Simulation summary

2H-WSe$_{2}$ (space group P63/mmc) with Zr replacing 4.17% of the W atoms (6.7×10²⁰ cm⁻³), layered bulk, neutral dopants in a periodic supercell, undoped r2SCAN+rVV10 lattice parameters, without SOC
functional: TASK on r²SCAN+rVV10 geometries
remark: not checked against measurements; its carriers are neither clearly free nor bound
doping-induced conduction band edge shift (aligned at the host cores): 0.041 eV
spectral weight P$_{Km}$(k) of the conduction band edge state: 95 %
Zr-projected weight of the conduction-band edge: 0.4 %

Ga-site-doped GaN (P63mc, [Ca]/([Ca]+[Ga]) = 6.25%, N_Ca = 2.7×10²¹ cm⁻³), neutral dopants in a periodic supercell, undoped r2SCAN lattice parameters, without SOC
functional: LAK on r²SCAN geometries
remark: not checked against measurements
doping-induced conduction band edge shift (aligned at the host cores): 0.119 eV
spectral weight P$_{Km}$(k) of the conduction band edge state: 94 %
Ca-projected weight of the conduction-band edge: 0.4 %
CB edge exchange splitting (minority spin minus majority spin): 0.034 eV